According to learned potential, on a structure that it relaxed and DFT didn't, tetragonal LaNiRuGe2(001) (I-4m2) has an E_ads of CO (MLIP energy and geometry, no DFT relaxation) of -0.55 eV.
According to r2SCAN with independent particles and HSE06's gap, where absorption reaches 1 per μm, rhombohedral LiTlTi4(PO4)6 (R-3) (gap: HSE06, wavelength: 589, thickness: 500) (remark: by direct transitions alone, 0.05 eV above the indirect gap) has an optical absorption edge taken at α = 1 μm⁻¹ of 3.88 eV.
According to r²SCAN, K3Cr(O2)4 (I-42m) has a modulus of rigidity of 21 GPa and a modulus of elasticity of 53 GPa.
According to GGA-PBEsol, rhombohedral Zr3N2 (R-3c) has a modulus of rigidity of 126 GPa and a modulus of elasticity of 316 GPa.
According to DFT-LDA, the (010) surface of C54 TiGe2 (Fddd) has a vacuum work function of 4.77 eV.
According to r²SCAN, monoclinic TiWB (C2/m) has a net magnetic moment μ of 0.00 μB per atom.
At the HSE06, as a correction to r2SCAN+rVV10 level, zircon-type yttrium arsenate(100) (I4_1/amd) shows an ionisation energy calculated with HSE06 of 9.04 eV and an E_vac − E_CBM (HSE06, most stable face) of 2.91 eV.
According to G0W0@r2SCAN, orthorhombic ZnBeO2 (Pna2_1) has a quasi-particle gap from single-shot GW of 5.74 eV.